First-principles data

orthorhombic PtTi2Zr3 [No. 65] by DFT-PBEsol → heat of formation -0.34 eV per atom
monoclinic Nb5Ta6 [No. 12] by DFT-PBEsol → heat of formation 0.00 eV per atom
Ti2Pd2In [P4/mbm] by DFT (r2SCAN) → heat of formation -0.55 eV per atom
rhombohedral PbNa2GeCl6 [No. 146] by rVV10 (remark: doubtful: it includes the strain energy of another functional's geometry) → heat of formation -1.50 eV per atom
hexagonal BiCuCa [No. 189] by PET-MAD-S 1.6 (machine-learned potential) → heat of formation -0.51 eV per atom
monoclinic IrLi2I2Br4 [No. 12] by r2SCAN+D3(BJ) → heat of formation -1.05 eV per atom
InSe3 [P1] by optB88-vdW (remark: doubtful: it includes the strain energy of another functional's geometry) → heat of formation -0.24 eV per atom
rhombohedral MoCu2Cl6 [No. 146] by DFT (r2SCAN) (remark: doubtful: it includes the strain energy of another functional's geometry) → heat of formation -0.90 eV per atom
cubic Rh4Sc3YTe4 [No. 215] by mBEEF → heat of formation -1.24 eV per atom
post-perovskite calcium iridate by DFT-PBEsol (remark: doubtful) → heat of formation -1.77 eV per atom
monoclinic Bi3AsSe3 [No. 11] by hybrid DFT (HSE06) → heat of formation -0.24 eV per atom
rhombohedral MgBa2N6Ge6O6 [No. 148] by MACE-MPA-0 (machine-learned potential) → heat of formation -1.12 eV per atom